When an O atom (bonded to 3 In and 1 Zn; 3.76 Å from the defect) at an O vacancy holding one H (charge -1; as H on metal; the missing O was bonded to 3 In and 1 Zn; nearest metals In at 1.7 Å, Zn at 2.0 Å, In at 2.5 Å, In at 2.7 Å and In at 2.8 Å) in low-density amorphous InGaZnO4 (5.53 g/cm³) is calculated with r2SCAN (remark: not checked against measurements; a learned potential made the glass; it may ionize in a larger cell; metals trap two of the electrons, and in HSE06 such forms are almost never as stable as charge +1; without the cell's charged background, about 0.2 eV higher per unit of positive charge; with the core hole its sign may differ), the initial-state oxygen 1s core-electron binding energy minus its mean value in the film without defects is -0.01 eV and the ΔEB(O 1s, initial state) with respect to the same site in the defect-free cell is -0.25 eV.